First-principles data

DFT-r2SCAN predicts that CdTe (cadmium telluride) in F-43m, #216 (under (111)[11-2] shear, all other stress components relaxed) has a shortest Cd–Te bond length at peak stress among bonds present in the unstrained crystal of 2.83 Å and a maximum Cd–Te bond length at peak stress (bonds as defined in the unstrained crystal) of 2.95 Å.

r²SCAN-D4//ωB97X-D3(BJ) predicts that the gas-phase electron-impact dissociative ionization MoO3 + e⁻ → O⁺ + MoO2 + 2e⁻ (remark: not checked against measurements) has a thermochemical threshold at 0 K of 19.76 eV.

rev-vdW-DF2 with HSE06 band edges predicts that the point defect Au_Zn in ZnInGaO4 (indium gallium zinc oxide) in R3m, #160 (Δμi = 0 for all elements, relative to the elemental phases) (remark: not checked against measurements) has a formation energy ΔEf with the Fermi level at the center of the bandgap of 4.20 eV and a lowest-formation-energy charge state at midgap of 1 e.

B3LYP-D4/C-PCM with no outer waters gives [NbOCl(OH)3(H2O)]⁻(aq) (distorted octahedral coordination, spin singlet) a length of the O–H bond to the most positive H atom of 0.971 Å, a zero-point energy (ZPE) of 175.1 kJ mol⁻¹ and a Nb coordination number of 6.

rev-vdW-DF2 predicts that surface-bound NH2 on silicon-terminated tetragonal WSi2(112) has a shortest interfacial N–Si bond, adsorbate N to surface Si of 1.72 Å and a N–H bond distance in the adsorbate of 1.02 Å.

transition-state theory on ωB97M-V//r²SCAN+rVV10 gives the reaction OH* + tBuCOOH → O2CtBu* + H2O (tBuCOOH = pivalic acid) on SiOCH, modeled as methylated amorphous SiO2 with 2.8 Si-CH3 and 1.4 OH per nm² (supercell area 1.45 nm², p_gas = 10 Pa) (remark: r2SCAN+rVV10 missed its lab check on sticking probabilities; one patch of a glass that a learned potential made; the slab may have a lower form) a base-10 logarithm of the per-site net rate in s⁻¹ at 150 °C, assuming no competing reactions of -3.4, a base-10 logarithm of the per-site net rate in s⁻¹ at 250 °C, assuming no competing reactions of -3.1, a base-10 logarithm of the per-site net rate in s⁻¹ at 350 °C, assuming no competing reactions of -2.8 and a base-10 logarithm of the per-site net rate in s⁻¹ at 450 °C, assuming no competing reactions of -2.6.

r²SCAN+rVV10 gives defect pyrochlore CaTiO3 (I-42d, stress-free) (remark: not checked against measurements; the defect-pyrochlore cell's phonons weren't tested) an average length of the bonds to calcium of 2.424 Å, an effective co-ordination number of calcium of 6, an average length of the bonds to titanium of 1.955 Å and an effective co-ordination number of titanium of 6.

RPBE//r²SCAN+rVV10 gives the reaction O-H* + Hf(OMe)4 → O-Hf(OMe)3* + MeOH (first ligand exchange) on OH-terminated α-Al2O3(0001) with a bridging-OH coverage of 15.3 per nm² (A = 1.37 nm² per surface cell) (remark: r2SCAN+rVV10 missed its lab check on barriers) an activation energy with respect to the adsorbed reactant of 0.31 eV, a TS energy vs. separated reactants of 0.60 eV, a reverse barrier from the adsorbed products of 0.63 eV and an overall reaction barrier, maximum energy rise from any state to a subsequent state, including product desorption of 0.60 eV.

r²SCAN + harmonic transition-state theory gives H_i migration in TaN (tantalum nitride) in P-6m2, #187 (w/o tunneling, ∥ [001] (fastest axis), P_H2 = 1 bar, hypothetical dilute solid solution with no compound formed) (remark: not checked against measurements) a log₁₀[Φ/(atoms m⁻¹ s⁻¹)] at 100 °C of -17.2, a log₁₀[Φ/(atoms m⁻¹ s⁻¹)] at 400 °C of -0.7 and a log₁₀[Φ/(atoms m⁻¹ s⁻¹)] at 800 °C of 6.9.

DFT-r2SCAN predicts that an interstitial Co impurity in hydrogenated silicon carbonitride dielectric (amorphous SiCN:H, [H] = 39 at.%) (charge state 0, averaged over cells) (remark: not checked against measurements; the glass is a bond-switching model) has an energy barrier to migrate 10 Å from the most stable site of 1.88 eV.

BEEF-vdW on rescaled rev-vdW-DF2 geometries gives a single substitutional Ta impurity in the surface plane of Ir(111) (remark: the same calculation in rev-vdW-DF2 missed its lab check on pure metals) a substitutional energy of Ta at the Ir site (μ_Ta and μ_Ir from the pure solids) of -1.85 eV and a segregation energy relative to the equivalent site 4.4 Å below the surface (negative if this site is favored) of 0.37 eV.

DFT-r2SCAN gives the W(110)/TaN/W(110) heterostructure with bcc W and a melt-and-quench TaN layer of about 5 Å (lowest-energy of 3 small samples, layers listed bottom to top, close-packed rows parallel) (remark: this method missed its lab check; a learned potential made the glass; the film has reacted with the leads; it has moments that may be an artifact) a W_sep,rigid at the weakest cut of 4.57 J m-2, a relaxed W_sep at the weakest rigid cut of 2.95 J m-2, a rigid work of separation between the lower W and the TaN of 5.50 J m-2 and a rigid-cut work of separation, TaN/upper W of 6.32 J m-2.

scalar-relativistic r²SCAN gives a two-atom system of uncharged Be and Re in free space (lowest electronic state found, unrestricted calculation) a twice the total spin projection (2S_z) at 1 Å of 1, a twice the total spin projection (2S_z) at 1.1 Å of 3, a twice the total spin projection (2S_z) at 1.2 Å of 3, a twice the total spin projection (2S_z) at 1.5 Å of 3, a twice the total spin projection (2S_z) at 1.6 Å of 3 and a twice the total spin projection (2S_z) at 2 Å of 5.

rev-vdW-DF2 predicts that Ta_Pd in Pd(100) (site depth 3.9 Å) has a signed vertical distance of Ta above the clean slab's top atoms of -3.86 Å, a displacement Δr of Ta from its nominal lattice site of 0.02 Å, a d_min(Ta–Pd) of 2.72 Å, a net charge on tantalum (Bader partitioning) of 1.55 e and a largest atomic displacement in the host lattice of 0.04 Å.

optB88-vdW//r²SCAN+rVV10 gives the reaction [C2H3O2]* + HfCp(NMe2)3 → NMe2* + [C2H3O2]Hf(C5H5)(NMe2)2 (HfCp(NMe2)3 = (cyclopentadienyl)tris(dimethylamido)hafnium) at a full inhibitor layer of acetic acid (bound by AcOH + NH2* → C2H3O2* + NH3; 4.3 per nm²), less one molecule per cell, on NH2/NH-terminated amorphous Si3N4 (4.3 NH2/nm², 4.3 NH/nm²) (A = 1.16 nm² per cell) (remark: not checked against measurements; its edge-sharing tetrahedra may be unusually reactive; one patch of a glass that a learned potential made; the slab has a lower form) a ΔE, separated reactants → adsorbed products of -1.05 eV.

DFT-r2SCAN predicts that an O atom (neighbours Ga at 1.87 Å (which has 5 O), In at 2.09 Å (4 O), In at 2.19 Å (5 O); 1.52 Å from the defect) at an O vacancy (charge +2; the missing O was bonded to 2 In, 1 Ga and 1 Zn; nearest metals In at 2.1 Å, Zn at 2.4 Å, Ga at 2.4 Å, In at 2.7 Å and In at 3.5 Å) in amorphous In-Ga-Zn-O (In:Ga:Zn = 2:1:1) (remark: such values missed their lab check; a learned potential made the glass; the structure isn't a minimum in HSE06) has a C_Q (e²qQ/h) of ¹⁷O of 4.93 MHz and an EFG asymmetry parameter η of 0.56.

B3LYP-D4/C-PCM predicts that the first transition state in the aqueous cleavage of the Si-N bond of Si(NH2)F2-NHSiH3 (a cluster model of silicon nitride) by water (helped by H3PO4) (3 further explicit waters, etchant at 1 mol/L, associative path; at this point: Si-O forms) has an internuclear distance of the scissile Si–N bond to the leaving group of 1.661 Å, an abs(ν_imag) of 64 1/cm, a forming Si–O bond distance of 2.752 Å and a bond angle between the attacking and departing groups of 81 °.

a collision-limit estimate on CCSD(T)//PBE0-D3(BJ) predicts that the gas-phase reaction ZrCp(OH)3 → ZrCp(OH)2 + OH (remark: not checked against measurements) has a log₁₀ of the upper-bound high-pressure-limit rate coefficient in s⁻¹ at 200 °C of -37.6, a log₁₀ of the upper-bound high-pressure-limit rate coefficient in s⁻¹ at 300 °C of -28.2 and a log₁₀ of the upper-bound high-pressure-limit rate coefficient in s⁻¹ at 400 °C of -21.7.

ωB97M-V/SMD//B3LYP-D4 predicts that the aqueous reaction Si(NH2)3-NH2 + H2PO4⁻ (Si–N scission, SiN_x cluster model) (3 additional explicit H₂O, etchant at 1 mol L⁻¹, associative reaction path) (remark: this method missed its lab check) has an electronic energy of the reactant complex relative to the isolated reactants of -54.4 kJ mol⁻¹, a ΔE_elec of TS1 (Si-O formation) vs. separated reactants of -35.6 kJ mol⁻¹, an Eel(INT1, adduct) − Eel(separated reactants) of -89.8 kJ mol⁻¹, an electronic energy ΔE of intermediate 2 (adduct) referenced to the free reactants of -94.6 kJ mol⁻¹, an Eel(TS2, Si–N cleavage) − Eel(separated reactants) of -75.4 kJ mol⁻¹ and a relative electronic energy of the product complex (separated reactants set to zero) of -157.5 kJ mol⁻¹.

PBE0-D3(BJ) gives the gas-phase reaction B(iPr)Cl2 → BCl2 + iPr (remark: not checked against measurements) a bond dissociation enthalpy at 298 K of 395.8 kJ mol⁻¹ and a reaction entropy at a temperature of 298 K and a pressure of 1 bar of 185 J/(mol K).

LAK with a full core hole on r²SCAN geometries predicts that an O atom (neighbours Zn at 1.90 Å (which has 4 O), In at 2.04 Å (6 O), Zn at 2.12 Å (4 O), In at 2.24 Å (6 O)) in amorphous In-Ga-Zn-O (In:Ga:Zn = 5:1:6) (non-defective cell, melt-quench realization 4, spectrum broadened by 1 eV, photon energies calibrated using the experimental ZnO peak) (remark: such values missed their lab check; a learned potential made the glass) has an onset energy of the oxygen K-edge NEXAFS spectrum at the 0.25 Mb level of 531.68 eV, an O K-edge absorption centroid position in the 528–548 eV window of 538.44 eV, an O K-edge XAS peak position (1st of 3 peaks) of 533.9 eV, an E_peak (O K-edge XAS, 2nd of 3 peaks) of 538.5 eV and a hν at O K-edge XAS peak 3 of 3 of 544.2 eV.

ωB97M-V//ωB97X-D3(BJ) gives gaseous GeH2I2 (name: diiodogermane) an energy change on relaxation and rearrangement of the cation after vertical ionization of -0.51 eV and a change in anion energy upon geometry optimization from the neutral structure of -1.21 eV.

r²SCAN with half a core hole predicts that an O atom (neighbours Ga at 1.82 Å (which has 4 O), Zn at 1.95 Å (4 O), In at 2.16 Å (5 O)) in amorphous In-Ga-Zn-O (In:Ga:Zn = 1:1:4) (non-defective cell, melt-quench realization 3, spectrum broadened by 1 eV, photon energies calibrated using the experimental ZnO peak) (remark: not checked against measurements; a learned potential made the glass) has a X-ray absorption cross-section σ at O K-edge peak 1 of 3 of 1.38 Mb, an oxygen K-edge photoabsorption cross section at peak 2 of 3 of 0.59 Mb and a photoabsorption cross-section σ at the 3rd of 3 O K-edge peaks of 0.45 Mb.

ωB97M-V/SMD//B3LYP-D4 predicts that HF2⁻ attack on a Ga(OH)2(H2O)-OGa(OH)2(H2O) cluster representing Ga2O3 with Ga–O bond rupture in aqueous medium (microsolvated by 3 extra waters, 1 mol/L etchant, metal binds the entering ligand first) (remark: this method missed its lab check; rough, as its top isn't a saddle; the metal has fewer neighbors than in many solids, so may react far more easily than its film; the metal may hold too few waters; ωB97M-V's barriers on metals are below measured ones; forms with a further bridge, which can be much lower, were left out) has a gas-phase electronic contribution to the activation free energy at 25 °C of 19.7 kJ mol⁻¹, a continuum solvation component of the Gibbs free energy barrier at 25 °C of 4.9 kJ mol⁻¹, a ZPE part of the Gibbs barrier (25 °C) of -2.1 kJ mol⁻¹, a thermal enthalpy contribution to the Gibbs free energy of activation at 25 °C of -0.4 kJ mol⁻¹ and a −TΔS contribution to ΔG‡ at 25 °C of -0.6 kJ mol⁻¹.

transition-state theory on rev-vdW-DF2//r²SCAN+rVV10 gives the reaction HfI4 → HfI3* + I* at a full inhibitor layer of butanal (bound by butanal → C4H7O* + ½ H2; 3.8 per nm²), less one molecule per cell, on bare Ru(0001) surface (supercell area 1.57 nm², p_gas = 10 Pa) (remark: not checked against measurements; from a constrained structure, not a true saddle; the inhibitors move aside, over an unknown barrier; with estimated vibrations) a log10 of the back-reaction rate constant in s⁻¹ at 250 °C of 9.9 and a log10 of the reaction probability at 250 °C of 0.0.

DFT-r2SCAN predicts that the noncentrosymmetric orthorhombic Pca2₁ polymorph of ZrO2 (film constrained in plane to the (001) net of the polar phase, biaxially strained by -3%, in its own energetically favored orientation) (remark: not checked against measurements) has an energy relative to the polar o-phase (Pca2_1) film of -62.1 meV per formula unit.

RPBE predicts that Bi impurity at the Σ7 (321)[-111] symmetric tilt grain boundary of face-centered cubic Al (area per solute atom of 1.19 nm²) (remark: only its sign in r2SCAN was checked against measurements) has a Rice-Wang strengthening energy per solute atom (positive = strengthening, negative = embrittling), solute left at its as-cleaved site of -0.67 eV.

B3LYP-D4/C-PCM with no outer waters predicts that the aqueous NH4⁺ ion (singlet) has a largest harmonic wavenumber of 3520 1/cm.

rev-vdW-DF2 predicts that SiH2I2 on Si-terminated NiSi2(111) (remark: this method missed its lab check) has an energy of adsorption (negative = exothermic) of -0.54 eV and a formation energy E_f with respect to gaseous HI, SiH4 and H2 of -1.88 eV.

r²SCAN + SOC + Boltzmann transport with a constant mean free path gives TiNiSi-type LaPtSn (r2SCAN-relaxed structure, b < a < c) (remark: the same calculation in r2SCAN missed its lab check; the mean Hall coefficient's sign depends on the scattering that is assumed; so anisotropic that a polycrystal's value can lie far from the mean) a normal Hall coefficient at 295 K (low field along a, negative for n-type conduction) of 5.17 ×10⁻¹⁰ m³/C, an ordinary Hall coefficient for B ∥ b and ωcτ ≪ 1 at 295 K (RH < 0 for electrons) of -9.33 ×10⁻¹⁰ m³/C, a normal Hall coefficient at 295 K in a weak magnetic field parallel to c (negative for n-type conduction) of 4.34 ×10⁻¹⁰ m³/C and a low-field ordinary Hall constant at 295 K, averaged over field directions (positive if hole-like) of 0.061 ×10⁻¹⁰ m³/C.

DFT-r2SCAN gives an O atom (bonded to 1 Ga and 2 Zn; 3.11 Å from the defect) at an O vacancy holding one H (charge -1; as H on metal; the missing O was bonded to 2 Ga and 2 Zn; nearest metals Ga at 1.8 Å, Zn at 2.6 Å, Zn at 2.8 Å, Zn at 3.3 Å and Zn at 3.4 Å) in a-GaZnO (Ga:Zn = 1:2) (remark: not checked against measurements; a learned potential made the glass; metals trap two of the electrons, and in HSE06 such forms are almost never as stable as charge +1; includes a lasting rearrangement of the glass; without the cell's charged background, about 0.2 eV higher per unit of positive charge; with the core hole its sign may differ) an O 1s binding energy shift in the initial-state approximation, relative to the O mean in the pristine film of -0.54 eV and an initial-state oxygen 1s core-electron binding energy minus that of the same atom without the defect of -0.05 eV.

DFT-r2SCAN gives the point defect La_Be in bromellite (beryllium oxide) (remark: the spin is unsure; this charge state isn't settled) an on-site magnetic moment of La in the 0 charge state, integrated over the PAW sphere of 0.49 μ_B.